DFT results

Calculations on an O atom (bonded to 2 Si at 1.63 to 1.65 Å with an angle of 132°; 3.3 Å from the defect's centre; 1.8 Å into the amorphous SiO2 from the interface) at an O vacancy (charge 0; 0.4 Å into the Si from the interface) in a stack of SiO2 on Si(001) under 1.5% biaxial compression with HSE06 ΔSCF (remark: atoms' shifts narrowly missed their lab check; one small model of the interface) yield a core-level O 1s binding-energy shift (relative to the same atom without the defect) of 0.04 eV.
Calculations on a vacant Mg site neighboring H in an interstitial position (Va_Mg–H_i) in rock salt MgO (charge -1, atom: O with 1 H at 0.99 Å and 5 Mg at 2.16 to 2.23 Å, 1.0 Å from the defect) with PBEsol ΔSCF on r2SCAN geometries (remark: such values missed their lab check) yield a core-level O 1s binding-energy shift (relative to the perfect crystal) of 1.80 eV.
With PBEsol ΔSCF on r2SCAN geometries, we obtain for an O atom (bonded to 2 Hf at 1.98 to 2.19 Å and 1 Ta at 2.09 Å; 3.0 Å from the defect's centre; 2.0 Å into the monoclinic HfO2(001) from the electrode's outer plane) at O on N's site (in the electrode's outer plane) in a stack of TaN–monoclinic HfO2–TaN junction with all three layers (001)-oriented (remark: atoms' shifts narrowly missed their lab check; one small model of the interface; the stack has a lower, rebuilt form) a core-level O 1s binding-energy shift (relative to the same atom without the defect) of 0.12 eV, an initial-state part of the O 1s shift (relative to the same atom without the defect) of 0.10 eV and a final-state (screening) part of the O 1s shift (relative to the same atom without the defect) of 0.02 eV.
With r2SCAN ΔSCF on r2SCAN+rVV10 geometries, we obtain for an O atom (in C8H8O2Ru; bonded to C, and to Ru of the surface; one of 2 alike) of reacted tricarbonyl(1,3-cyclohexadiene)ruthenium (split into C8H8O2Ru (on Ru) and CO (on Ru)) on bare Ru(0001) slab (coverage 0.99 per nm²) (remark: not checked against measurements; other products may be lower) a core-level O 1s binding-energy shift (relative to O bonded to C in gaseous Ru(chd)(CO)3, after adding the adsorbate-free surface's work function) of -3.43 eV, an initial-state part of the O 1s shift (relative to O bonded to C in gaseous Ru(chd)(CO)3, after adding the adsorbate-free surface's work function) of -0.37 eV and a final-state (screening) part of the O 1s shift (relative to O bonded to C in gaseous Ru(chd)(CO)3, after adding the adsorbate-free surface's work function) of -3.06 eV.
Calculations on Sn incorporated on the Si sublattice neighboring the O self-interstitial (Sn_Si–O_i) in α-quartz SiO2 (P3221) (charge 0, atom: O with 1 O at 1.52 Å and 1 Sn at 1.97 Å, part of the defect) with PBEsol ΔSCF on r2SCAN geometries (remark: such values missed their lab check; less sure, as charge may have moved towards the hole) yield a core-level O 1s binding-energy shift (relative to the perfect crystal) of 0.41 eV.
With PBEsol ΔSCF on r2SCAN geometries, we obtain for an O atom (bonded to 5 Ti at 2.05 to 2.23 Å; 0.1 Å from the defect's centre; in the electrode's outer plane) at an N vacancy (in the electrode's outer plane) in a stack of amorphous HfO2 between TiN(001) electrodes with 5.2 more O per nm² (remark: atoms' shifts narrowly missed their lab check; one small model of the interface; the stack has a lower, rebuilt form; atoms move off their sites) a core-level O 1s binding-energy shift (relative to the same atom without the defect) of 1.06 eV, an initial-state part of the O 1s shift (relative to the same atom without the defect) of 1.23 eV and a final-state (screening) part of the O 1s shift (relative to the same atom without the defect) of -0.17 eV.
With HSE06 ΔSCF on r2SCAN geometries, we obtain for an O atom (of a hydroxyl; neighbours In at 2.13 Å (which has 5 O), In at 2.13 Å (6 O), In at 2.53 Å (3 O); H at 1.005 Å; 1.0 Å from the defect) at interstitial H (charge -1; as a hydroxyl; nearest metals In at 2.6 Å, In at 2.6 Å, Ga at 2.6 Å, In at 3.0 Å and In at 3.1 Å) in amorphous In-Ga-Zn-O (In:Ga:Zn = 2:1:1) (remark: a learned potential made the glass; it may ionize in a larger cell; metals trap two of the electrons, and in HSE06 such forms are almost never as stable as charge +1; includes a lasting rearrangement of the glass; without the cell's charged background, about 0.2 eV higher per unit of positive charge) a core-level O 1s binding-energy shift (relative to its element's mean in the defect-free film) of 1.16 eV.
Calculations on an O atom (bonded to H and C, and to Si of the surface) of intact adsorbed MeOH on clean (100) surface of silicon with p(2×2) ordering of buckled dimers (coverage 0.85 per nm²) with PBEsol ΔSCF on r2SCAN+rVV10 geometries (remark: not checked against measurements) yield a core-level O 1s binding-energy shift (relative to O bonded to H and C in gaseous MeOH) of 0.74 eV.
Calculations on Sn incorporated on the In sublattice neighboring a vacant Ga site (Sn_In–Va_Ga) in InGaZnO4 (P2/m) (Ga and Zn ordered in rows, charge -2, on the In site with 6 O at 2.17 to 2.23 Å, atom: O with 1 Sn at 2.03 Å and 2 In at 2.13 Å, 2.0 Å from the defect) with r2SCAN ΔSCF (remark: such values missed their lab check) yield a core-level O 1s binding-energy shift (relative to the same site in the perfect crystal) of -1.07 eV, a core-level O 1s binding-energy shift (relative to the mean over O's sites in the perfect crystal) of -1.17 eV, an initial-state part of the O 1s shift (relative to the same site in the perfect crystal) of -1.06 eV and a final-state (screening) part of the O 1s shift (relative to the same site in the perfect crystal) of -0.01 eV.
With r2SCAN ΔSCF, we obtain for Zr incorporated on the Hf sublattice neighboring a vacant O site (Zr_Hf–Va_O) in monoclinic HfO2 (P21/c) (charge +2, on the O site with 3 Hf at 2.04 to 2.14 Å, atom: O with 2 Hf at 2.03 to 2.15 Å and 1 Zr at 2.12 Å, 2.1 Å from the defect) (remark: such values missed their lab check) a core-level O 1s binding-energy shift (relative to the same site in the perfect crystal) of 0.66 eV, a core-level O 1s binding-energy shift (relative to the mean over O's sites in the perfect crystal) of 0.42 eV, an initial-state part of the O 1s shift (relative to the same site in the perfect crystal) of 0.75 eV and a final-state (screening) part of the O 1s shift (relative to the same site in the perfect crystal) of -0.09 eV.
Calculations on interstitial F in monoclinic ZrO2 (P21/c) (charge -1, atom: O with 3 Zr at 2.07 to 2.14 Å, 1 F at 2.28 Å and 2 O at 2.48 to 2.65 Å, 2.3 Å from the defect) with HSE06 ΔSCF on r2SCAN geometries (remark: such values missed their lab check) yield a core-level O 1s binding-energy shift (relative to the same site in the perfect crystal) of -0.53 eV and a core-level O 1s binding-energy shift (relative to the mean over O's sites in the perfect crystal) of -0.78 eV.
Calculations on an O atom (bonded to C, and to Ti of the surface; O-C 1.18 Å, O-surface Ti 2.25 Å; one of 2 alike) of intact adsorbed tricarbonyl(1,3-cyclohexadiene)ruthenium on clean (100) surface of TiN (coverage 0.86 per nm²) with r2SCAN ΔSCF on r2SCAN+rVV10 geometries (remark: not checked against measurements) yield a core-level O 1s binding-energy shift (relative to O bonded to C in gaseous Ru(chd)(CO)3, after adding the adsorbate-free surface's work function) of -3.10 eV, an initial-state part of the O 1s shift (relative to O bonded to C in gaseous Ru(chd)(CO)3, after adding the adsorbate-free surface's work function) of -0.76 eV and a final-state (screening) part of the O 1s shift (relative to O bonded to C in gaseous Ru(chd)(CO)3, after adding the adsorbate-free surface's work function) of -2.34 eV.
Calculations on an O atom (bonded to 2 Zn at 1.87 to 1.96 Å and 1 In at 2.07 Å; 1.7 Å from the defect's centre; at the interface) at interstitial H (charge +1; 1.7 Å into the amorphous HfO2 from the interface) in a stack of amorphous HfO2 on amorphous InGaZnO4 with PBEsol ΔSCF on HSE06 geometries (remark: atoms' shifts narrowly missed their lab check; one small model of the interface) yield a core-level O 1s binding-energy shift (relative to the mean line inside the amorphous InGaZnO4 without the defect) of -0.29 eV, an initial-state part of the O 1s shift (relative to the mean line inside the amorphous InGaZnO4 without the defect) of -0.28 eV and a final-state (screening) part of the O 1s shift (relative to the mean line inside the amorphous InGaZnO4 without the defect) of -0.01 eV.
With HSE06 ΔSCF on r2SCAN geometries, we obtain for an O atom (neighbours Zn at 2.06 Å (which has 3 O), Zn at 2.08 Å (4 O), Zn at 2.09 Å (5 O), In at 2.14 Å (5 O); 2.6 Å from the defect) at an O vacancy holding one H (charge +1; as H on metal; the missing O was bonded to 1 In and 3 Zn; nearest metals Zn at 2.0 Å, Zn at 2.0 Å, In at 2.4 Å, Zn at 2.4 Å and Zn at 3.2 Å) in a-InZnO (In:Zn = 1:3) (remark: not checked against measurements; a learned potential made the glass; without the cell's charged background, about 0.2 eV higher per unit of positive charge) a core-level O 1s binding-energy shift (relative to its element's mean in the defect-free film) of -0.42 eV.
With HSE06 ΔSCF, we obtain for an O atom (bonded to 4 Hf at 2.07 to 2.30 Å; 2.1 Å from the defect's centre; 5.2 Å into the monoclinic HfO2 from the interface) at interstitial H (charge -1; 4.5 Å into the monoclinic HfO2 from the interface) in a stack of HfO2 (monoclinic, (001) orientation) on SiO2 (amorphous) (remark: atoms' shifts narrowly missed their lab check; one small model of the interface) a core-level O 1s binding-energy shift (relative to the mean line inside the monoclinic HfO2 without the defect) of -0.30 eV.
With PBEsol ΔSCF on r2SCAN+rVV10 geometries, we obtain for an O atom (bonded to C, and to Mo of the surface) of intact adsorbed Mo(CO)6 on bare Mo(110) slab (coverage 0.89 per nm²) (remark: not checked against measurements; partly dissociated, with a bond stretched by over 18%) a core-level O 1s binding-energy shift (relative to O bonded to C in gaseous hexacarbonylmolybdenum, after adding the adsorbate-free surface's work function) of -3.86 eV.